| Compound | Symmetry | Case | Theory | Remark | Interatomic distance of the most elongated Li-F neighbor pair at 47.5% strain in tension [Å] | Interatomic distance of the most elongated Li-F neighbor pair at 50% strain in tension [Å] | Interatomic distance of the most elongated Li-F neighbor pair at 52.5% strain in tension [Å] | Interatomic distance of the most elongated Li-F neighbor pair at 55% strain in tension [Å] | Interatomic distance of the most elongated Li-F neighbor pair at 57.5% strain in tension [Å] |
|---|---|---|---|---|---|---|---|---|---|
| cubic LiF (lithium fluoride) | No. 225 | [111] tensile deformation with full transverse and shear relaxation | DFT (r2SCAN) | past the first instability in r2SCAN | 2.398 | 2.427 | 2.455 | 2.483 | 2.515 |